{"formula": "Ag₂MgGeTe₄", "sg": "I4̄", "xc": "DFT-PBEsol", "theoretical bandgap energy [eV]": 0.2}
{"formula": "Sn₄P₇N", "sg": "R3", "xc": "hybrid DFT (HSE06)", "theoretical bandgap energy [eV]": 0.0}
{"formula": "cesium rubidium gold bromide (Cs₃RbAuBr₃)", "sg": "Amm2", "xc": "optB86b-vdW", "theoretical bandgap energy [eV]": 3.4}
{"formula": "barium silver chloride (BaAg₂Cl₈)", "sg": "I422", "xc": "MS0", "theoretical bandgap energy [eV]": 1.2}
{"formula": "ferroelectric LiNbO3", "sg": "R3c", "case": "-1% biaxial strain in the (11-20) plane", "xc": "hybrid DFT (HSE06)", "theoretical bandgap energy [eV]": 5.1, "observed": "unstrained LiNbO3 (R3c): band gap = 4.19 eV (ultraviolet reflectivity)"}
{"formula": "In₂Al₅As₆Sb", "sg": "R3m", "xc": "GW (G₀W₀@HSE06)", "remark": "doubtful", "theoretical bandgap energy [eV]": 0.8}
{"formula": "Mg2HfGeSe6", "sg": "R3", "xc": "HSE12s", "theoretical bandgap energy [eV]": 0.7}
{"formula": "yttrium indium sulfide (Y₂In₂S)", "sg": "R3̄m", "xc": "hybrid DFT (HSE06)", "theoretical bandgap energy [eV]": 0.0}
{"formula": "aluminum sulfide (Al₂S₃)", "sg": "C2/m", "xc": "rVV10", "theoretical bandgap energy [eV]": 1.9, "observed": "Al2S3 (wurtzite): band gap = 4.1 eV (298 K)"}
{"formula": "T2-MgAl₂C₂", "xc": "DSH", "theoretical bandgap energy [eV]": 2.6}
{"formula": "lithium silver sulfide (LiAgS)", "sg": "F4̄3m", "xc": "HSEsol", "theoretical bandgap energy [eV]": 1.5}
{"formula": "BaCaGeBi", "sg": "Pmmm", "xc": "hybrid DFT (HSE06)", "theoretical bandgap energy [eV]": 0.0}
{"formula": "ilmenite NiTiO₃", "case": "+4.5% axial strain along [11̄00] at fixed cross-section", "xc": "hybrid DFT (HSE06)", "remark": "not the ground state", "theoretical bandgap energy [eV]": 4.1}
{"formula": "CsScGeBr6", "sg": "P312", "case": "+4.5% shear strain between [11-20] and [0001]", "xc": "hybrid DFT (HSE06)", "theoretical bandgap energy [eV]": 3.9}
{"formula": "intermetallic InPd", "sg": "P6₃/mmc", "xc": "DFT (r2SCAN)", "theoretical bandgap energy [eV]": 0.0, "observed": "InPd (B2, Pm-3m): band gap = 0 eV (a metal, no gap)"}
{"formula": "BaSrBeAs2", "sg": "Cmc21", "xc": "LC-ωPBE", "theoretical bandgap energy [eV]": 5.1}
{"formula": "ordered MnS₀.₂Se₀.₆Te₀.₂", "sg": "R3m", "xc": "hybrid DFT (HSE06)", "remark": "not the ground state", "theoretical bandgap energy [eV]": 1.0}
{"formula": "LaPtIn3", "sg": "I4mm", "case": "+1% biaxial strain in the (001) plane", "xc": "HISS", "theoretical bandgap energy [eV]": 0.0}
{"formula": "PbGe₂Br₆", "sg": "C2/m", "xc": "hybrid DFT (HSE06)", "theoretical bandgap energy [eV]": 4.0}
{"formula": "platinum nickel silicide (PtNi₂Si₄)", "sg": "R3̄m", "case": "at 9 gigapascals", "xc": "hybrid DFT (HSE06)", "theoretical bandgap energy [eV]": 0.0}
{"formula": "HfSiO4", "sg": "F-43m", "xc": "DFT (r2SCAN)", "remark": "doubtful: two programs disagree under PBEsol", "theoretical bandgap energy [eV]": 5.4, "observed": "HfSiO4 (amorphous): band gap = 6.0 eV"}
{"formula": "barium titanium niobium oxide (BaTiNb₂O₈)", "sg": "P3̄m1", "xc": "MS0", "theoretical bandgap energy [eV]": 3.5}
{"formula": "NbAu2", "sg": "P6/mmm", "xc": "sX-LDA", "theoretical bandgap energy [eV]": 0.0}
{"formula": "Zr₂VC₂N", "sg": "I4/mmm", "case": "lattice fixed to that of Zr₂TaC₂N", "xc": "PBEsol+DMFT", "theoretical bandgap energy [eV]": 0.0}